When an isolated Cu adatom on Cu(100) biaxially compressed by 1.5% is calculated with r²SCAN+rVV10 (remark: not checked against measurements), the hopping diffusion barrier in the easiest direction is 0.578 eV and the barrier for exchange with a surface atom is 1.070 eV. When the Cu monomer on Ta(110) with a quarter of the first-layer atoms replaced by Ir is calculated with RPBE (remark: not checked against measurements; the added element's arrangement is assumed), the hopping diffusion barrier in the easiest direction is 0.397 eV.